First-principles data

| compound | system | functional | remark | result |
|---|---|---|---|---|
| amorphous Ga-Zn mixed oxide with a molar Ga-to-Zn ratio of 1:2 | O atom (bonded to 2 Ga and 1 Zn at 1.85 to 2.02 Å), undefected host, quenched structure no. 6 | r2SCAN with semicore states | such values missed their lab check; a learned potential made the glass | NQCC C_Q for ¹⁷O 5.10 MHz |
| amorphous In-Ga-Zn oxide (In:Ga:Zn = 2:3:1) | O atom (bonded to 1 In, 2 Ga and 1 Zn; 2.84 Å from the defect) at interstitial H (charge +1; as a hydroxyl; nearest metals Zn at 2.3 Å, Zn at 2.4 Å, Ga at 2.4 Å, Ga at 2.5 Å and In at 3.0 Å) | LAK on r2SCAN geometries | such values missed their lab check; a learned potential made the glass | NQCC C_Q for ¹⁷O -2.39 MHz |
| amorphous In-Zn oxide (In:Zn = 1:2) | O atom (bonded to 1 In and 3 Zn at 2.05 to 2.16 Å), defect-free, quenched sample 6 | r2SCAN with semicore states | such values missed their lab check; a learned potential made the glass | NQCC C_Q for ¹⁷O 5.71 MHz |
| amorphous Ga-Zn mixed oxide with a molar Ga-to-Zn ratio of 1:1 | O atom (bonded to 2 Ga and 1 Zn; 3.28 Å from the defect) at interstitial H (charge -1; as a hydroxyl; nearest metals Zn at 2.5 Å, Ga at 2.6 Å, Ga at 2.6 Å, Zn at 2.7 Å and Zn at 2.9 Å) | HSE06 on r2SCAN geometries | such values missed their lab check; a learned potential made the glass; metals trap two of the electrons | NQCC C_Q for ¹⁷O 6.97 MHz |
| amorphous In-Zn mixed oxide with a molar In-to-Zn ratio of 1:3 | O atom (bonded to 1 In and 3 Zn; 2.48 Å from the defect) at interstitial H (charge -1; as H on metal; nearest metals Zn at 1.6 Å, Zn at 1.7 Å, Zn at 2.7 Å, In at 2.9 Å and Zn at 3.2 Å) | HSE06 on r2SCAN geometries | such values missed their lab check; a learned potential made the glass; usually not the lowest form at this charge; includes a lasting rearrangement of the glass | NQCC C_Q for ¹⁷O -1.44 MHz |
| amorphous phase of In-Ga-Zn-O with 3:2:1 cation stoichiometry | O atom (bonded to 3 In and 1 Zn; 3.07 Å from the defect) at an O vacancy (charge 0; the missing O was bonded to 2 In and 1 Ga; nearest metals In at 1.5 Å, In at 1.8 Å, Ga at 2.2 Å, In at 3.6 Å and Ga at 3.7 Å) | r²SCAN | such values missed their lab check; a learned potential made the glass; the structure isn't a minimum in HSE06 | NQCC C_Q for ¹⁷O -3.22 MHz; η (EFG) 0.51 |
| amorphous Ga-Zn oxide (Ga:Zn = 5:1) | O atom (bonded to 2 Ga and 2 Zn; 3.90 Å from the defect) at an O vacancy (charge 0; the missing O was bonded to 3 Ga; nearest metals Ga at 1.3 Å, Ga at 1.4 Å, Ga at 3.0 Å, Ga at 3.2 Å and Ga at 3.5 Å) | r²SCAN | such values missed their lab check; a learned potential made the glass; includes a lasting rearrangement of the glass | NQCC C_Q for ¹⁷O 4.47 MHz; η (EFG) 0.69 |
| amorphous In-Zn mixed oxide with a molar In-to-Zn ratio of 2:1 | O atom (bonded to 3 In and 1 Zn at 1.99 to 2.23 Å), undefected host, quenched structure no. 6 | r2SCAN with semicore states | such values missed their lab check; a learned potential made the glass | NQCC C_Q for ¹⁷O 3.59 MHz |
| amorphous phase of In-Ga-Zn-O with 1:3:6 cation stoichiometry | O atom (bonded to 2 Ga and 1 Zn; 3.78 Å from the defect) at interstitial H (charge +1; as a hydroxyl; nearest metals Zn at 2.3 Å, Zn at 2.4 Å, Ga at 2.5 Å, Zn at 2.6 Å and Ga at 2.7 Å) | LAK on r2SCAN geometries | such values missed their lab check; a learned potential made the glass | NQCC C_Q for ¹⁷O 5.03 MHz |
| amorphous phase of In-Ga-Zn-O with 2:1:3 cation stoichiometry | O atom (bonded to 4 Zn; 2.57 Å from the defect) at interstitial H (charge -1; as a hydroxyl; nearest metals Zn at 2.3 Å, Zn at 2.4 Å, Ga at 2.7 Å, Zn at 2.9 Å and Ga at 3.0 Å) | LAK on r2SCAN geometries | such values missed their lab check; a learned potential made the glass; it may ionize in a larger cell; metals trap two of the electrons, and in HSE06 such forms are almost never as stable as charge +1 | NQCC C_Q for ¹⁷O 2.97 MHz |
| amorphous phase of In-Ga-Zn-O with 2:1:1 cation stoichiometry | O atom (bonded to 3 In and 1 Zn at 1.96 to 2.23 Å), undefected host, quenched structure no. 8 | LAK on r2SCAN geometries | such values missed their lab check; a learned potential made the glass | NQCC C_Q for ¹⁷O -2.21 MHz |
| amorphous In-Ga mixed oxide with a molar In-to-Ga ratio of 1:5 | O atom (bonded to 3 Ga; 2.98 Å from the defect) at an O vacancy holding one H (charge -1; as H on metal; the missing O was bonded to 1 In and 2 Ga; nearest metals Ga at 1.6 Å, Ga at 2.0 Å, In at 2.2 Å, Ga at 3.3 Å and Ga at 3.3 Å) | r²SCAN | such values missed their lab check; a learned potential made the glass; metals trap two of the electrons, and in HSE06 such forms are almost never as stable as charge +1 | NQCC C_Q for ¹⁷O 4.92 MHz; η (EFG) 0.35 |
| amorphous phase of In-Ga-Zn-O with 5:1:6 cation stoichiometry | O atom (bonded to 4 Zn; 3.88 Å from the defect) at interstitial H (charge +1; as a hydroxyl; nearest metals Zn at 2.4 Å, Ga at 2.5 Å, In at 2.7 Å, In at 2.7 Å and In at 3.0 Å) | HSE06 on r2SCAN geometries | such values missed their lab check; a learned potential made the glass; includes a lasting rearrangement of the glass | NQCC C_Q for ¹⁷O 2.66 MHz |
| amorphous phase of In-Ga-Zn-O with 5:1:3 cation stoichiometry | O atom (bonded to 1 In and 3 Zn; 3.11 Å from the defect) at an O vacancy (charge +2; the missing O was bonded to 2 In and 2 Zn; nearest metals In at 2.1 Å, Zn at 2.2 Å, In at 2.6 Å, Zn at 2.8 Å and In at 3.4 Å) | HSE06 on r2SCAN geometries | such values missed their lab check; a learned potential made the glass | NQCC C_Q for ¹⁷O 2.57 MHz |
| amorphous phase of In-Ga-Zn-O with 1:4:1 cation stoichiometry | O atom (bonded to 1 In, 1 Ga and 2 Zn; 2.88 Å from the defect) at an O vacancy holding one H (charge +1; as H on metal; the missing O was bonded to 1 In, 1 Ga and 1 Zn; nearest metals Ga at 2.1 Å, Zn at 2.1 Å, In at 2.7 Å, Ga at 2.7 Å and Zn at 3.1 Å) | HSE06 on r2SCAN geometries | such values missed their lab check; a learned potential made the glass | NQCC C_Q for ¹⁷O 1.85 MHz |
| amorphous In-Ga mixed oxide with a molar In-to-Ga ratio of 3:1 | O atom (bonded to 3 In; 2.53 Å from the defect) at an O vacancy holding two H (charge 0; as two H on metals; the missing O was bonded to 3 In and 1 Ga; nearest metals In at 2.1 Å, Ga at 2.2 Å, In at 2.3 Å, In at 2.4 Å and In at 3.3 Å) | LAK on r2SCAN geometries | such values missed their lab check; a learned potential made the glass | NQCC C_Q for ¹⁷O 5.58 MHz |
| In2O3 with an amorphous structure | O atom (bonded to 4 In at 2.10 to 2.35 Å), undefected host, quenched structure no. 7 | r2SCAN with semicore states | such values missed their lab check; a learned potential made the glass | NQCC C_Q for ¹⁷O 2.13 MHz |
| amorphous Ga-Zn mixed oxide with a molar Ga-to-Zn ratio of 2:1 | O atom (bonded to 3 Ga; 3.67 Å from the defect) at interstitial H (charge -1; as H on metal; nearest metals Ga at 1.6 Å, Zn at 1.8 Å, Ga at 3.0 Å, Ga at 3.1 Å and Ga at 3.2 Å) | LAK on r2SCAN geometries | such values missed their lab check; a learned potential made the glass; usually not the lowest form at this charge; includes a lasting rearrangement of the glass | NQCC C_Q for ¹⁷O 5.86 MHz |
| amorphous In-Zn mixed oxide with a molar In-to-Zn ratio of 1:5 | O atom (bonded to 4 Zn at 2.01 to 2.11 Å), undefected host, quenched structure no. 6 | r2SCAN with semicore states | such values missed their lab check; a learned potential made the glass | NQCC C_Q for ¹⁷O 2.72 MHz |
| amorphous In-Ga-Zn oxide (In:Ga:Zn = 1:2:1) | O atom (bonded to 2 In and 2 Zn; 2.82 Å from the defect) at an O vacancy (charge +2; the missing O was bonded to 1 In and 2 Ga; nearest metals In at 2.4 Å, Ga at 2.4 Å, Zn at 2.7 Å, Zn at 2.8 Å and Zn at 3.0 Å) | LAK on r2SCAN geometries | such values missed their lab check; a learned potential made the glass | NQCC C_Q for ¹⁷O 2.06 MHz |
| low-density amorphous structure of InGaZnO4 at 5.24 grams per cubic centimetre | O atom (bonded to 2 In and 1 Zn; 3.13 Å from the defect) at an O vacancy with one H 4.2 Å away (charge -1; as H on metal; the missing O was bonded to 2 In and 1 Zn; the metals nearest to the vacant site are In at 1.6 Å, In at 1.8 Å, Zn at 2.2 Å, Zn at 2.6 Å and In at 3.4 Å) | LAK on r2SCAN geometries | such values missed their lab check; a learned potential made the glass; metals trap two of the electrons, and in HSE06 such forms are almost never as stable as charge +1 | NQCC C_Q for ¹⁷O 5.14 MHz |
| amorphous In-Ga mixed oxide with a molar In-to-Ga ratio of 1:2 | O atom (bonded to 3 Ga at 1.82 to 1.99 Å), undefected host, quenched structure no. 4 | r2SCAN with semicore states | such values missed their lab check; a learned potential made the glass | NQCC C_Q for ¹⁷O 5.38 MHz |
| amorphous In-Ga oxide (In:Ga = 2:1) | O atom (bonded to 4 In; 3.12 Å from the defect) at an O vacancy holding one H (charge +1; as H on metal; the missing O was bonded to 2 In and 1 Ga; nearest metals In at 1.9 Å, Ga at 2.0 Å, In at 2.5 Å, In at 3.4 Å and In at 3.4 Å) | r²SCAN | such values missed their lab check; a learned potential made the glass; the sign means little, as η is near 1 | NQCC C_Q for ¹⁷O -1.75 MHz; η (EFG) 0.95 |
| amorphous phase of In-Ga-Zn-O with 10:1:1 cation stoichiometry | O atom (of a hydroxyl; neighbours Zn at 2.02 Å (which has 4 O), In at 2.31 Å (6 O), In at 2.33 Å (6 O); H at 0.968 Å; 0.97 Å from the defect) at an O vacancy holding two H (charge +2; as one H on metal and a hydroxyl; the missing O was bonded to 2 Ga and 1 Zn; nearest metals Ga at 1.8 Å, Zn at 1.9 Å, Ga at 2.8 Å, Ga at 3.2 Å and In at 3.5 Å) | LAK on r2SCAN geometries | such values missed their lab check; a learned potential made the glass | NQCC C_Q for ¹⁷O -6.96 MHz; η (EFG) 0.12 |
| amorphous In-Ga-Zn oxide (In:Ga:Zn = 1:1:2) | O atom (bonded to 2 In and 1 Ga; 2.98 Å from the defect) at an O vacancy holding one H (charge -1; as H on metal; the missing O was bonded to 2 In and 2 Zn; nearest metals Zn at 1.7 Å, Zn at 2.0 Å, In at 2.1 Å, In at 2.1 Å and In at 3.1 Å) | LAK on r2SCAN geometries | such values missed their lab check; a learned potential made the glass; it may ionize in a larger cell; metals trap two of the electrons, and in HSE06 such forms are almost never as stable as charge +1 | NQCC C_Q for ¹⁷O 5.26 MHz |
| amorphous Ga-Zn mixed oxide with a molar Ga-to-Zn ratio of 1:5 | O atom (bonded to 1 Ga and 2 Zn at 1.81 to 1.99 Å), undefected host, quenched structure no. 6 | r2SCAN with semicore states | such values missed their lab check; a learned potential made the glass | NQCC C_Q for ¹⁷O 5.27 MHz |
| amorphous In-Zn mixed oxide with a molar In-to-Zn ratio of 5:1 | O atom (bonded to 4 In; to 3 In without the defect; 2.78 Å from the defect) at an O vacancy (charge +2; the missing O was bonded to 4 In; nearest metals In at 2.4 Å, In at 2.4 Å, In at 2.6 Å, In at 2.7 Å and In at 3.6 Å) | HSE06 on r2SCAN geometries | such values missed their lab check; a learned potential made the glass; the sign means little, as η is near 1 | NQCC C_Q for ¹⁷O -4.30 MHz |
| amorphous In-Ga mixed oxide with a molar In-to-Ga ratio of 1:1 | O atom (bonded to 2 In and 1 Ga; 2.87 Å from the defect) at an O vacancy with one H 4.3 Å away (charge -1; as H on metal; the missing O was bonded to 1 In and 2 Ga; the metals nearest to the vacant site are Ga at 1.6 Å, Ga at 1.7 Å, In at 1.8 Å, Ga at 2.7 Å and Ga at 4.2 Å) | r²SCAN | such values missed their lab check; a learned potential made the glass; metals trap two of the electrons, and in HSE06 such forms are almost never as stable as charge +1 | NQCC C_Q for ¹⁷O 4.29 MHz; η (EFG) 0.65 |